Calculated properties

According to DFT (r2SCAN), La<sub>5</sub>Si<sub>4</sub>(100) surface (space group P4<sub>1</sub>2<sub>1</sub>2) (top layer Si, then La, La and 2 La) has a tensile surface stress averaged over directions of 0.7 N/m.

According to DFT (r2SCAN), GeAs<sub>4</sub>S<sub>8</sub>(100) surface (space group F-43m) (top layer As<sub>2</sub>S<sub>4</sub>, then Ge) has a tensile surface stress averaged over directions of 1.0 N/m.

According to r2SCAN+U, Fe<sub>2</sub>Ba<sub>3</sub>O<sub>6</sub>(001) surface (space group I4/mmm) (top layer O, then Ba) has a tensile surface stress averaged over directions of 1.1 N/m.

According to DFT (r2SCAN), InZnGd(10-12) surface (space group P6<sub>3</sub>/mmc) (top layer ZnIn, then 2 Gd) has a tensile surface stress averaged over directions of 0.5 N/m.

At the DFT (r2SCAN) level, the (120) surface of Cu2CdSiS4 (space group Pmn21) (ending in CuS over CdS and S) shows a tensile surface stress averaged over directions of -0.1 N/m.

At the DFT (r2SCAN) level, PtNi<sub>3</sub>(102) surface (space group P4/mmm) (top layer PtNi3, then PtNi3) shows a tensile surface stress averaged over directions of 2.1 N/m.

According to DFT (r2SCAN), the (111) surface of BaZn13 (space group Fm-3c) (ending in half a plane of Ba over 3 Zn) has a tensile surface stress averaged over directions of 0.7 N/m.

According to DFT (r2SCAN), the (10-10) surface of Sc2MgZn3 (space group P-3m1) (ending in half a plane of MgZn over ScZn) has a tensile surface stress averaged over directions of 1.1 N/m.